Calculated properties

- (101) surface of α-cristobalite SiO2 bearing 2.4 trimethylsiloxy and 2.4 OH groups per square nanometer, reacted CF3COOH (turned into C3H4F3O2 (with CH3 from the slab, on Si)), areal coverage of 0.61 per square nanometer: r2SCAN on r2SCAN+rVV10 geometries (remark: one of several forms of this termination; other products may be lower) shift of the vacuum level by the adsorbate (relative to the adsorbate-free surface) 0.14 eV